According to PET-OMat-S (machine-learned potential), PdPtNi₂Ge₂ (palladium platinum nickel germanide) (P4mm) (remark: without LO-TO splitting) has a highest optical phonon frequency at Γ of 280 cm⁻¹.
According to r2SCAN, In2GaN3 (P-3m1) (+1.5% uniaxial strain along [0001]) has a strain energy of 2.908 meV atom⁻¹ and a uniaxial stress (tension positive) of 5.576 GPa.